Simulation summary

Compound; System; Method; Remark; Result
free-standing TiO2(110) thin film (rutile, P42/mnm, 6 cation layers); 2×1 cell, bare, doped with 1 N for O and 1 F for O per 38 Å² cell, dopants in the second cation layer; r²SCAN+rVV10; not checked against measurements; "ΔE_sol for host + HF + NH3 → N-doped host + H2O 1.603 eV per N; ΔE_vac(doped) − ΔE_vac(undoped) with ΔE_vac taken as dopant-side face minus far face 0.00 eV"
free-standing (-111) slab of monoclinic (P21/c) HfO2 with 6 cation layers; with 2 H2O taken up on each face, doped with 2 N for O and 1 O vacancy per 44 Å² cell, dopants in the middle layers; one-shot HSE06 on r²SCAN+rVV10 orbitals and geometries; not checked against measurements; energy of solution of nitrogen from NH3, releasing H2O 3.044 eV per N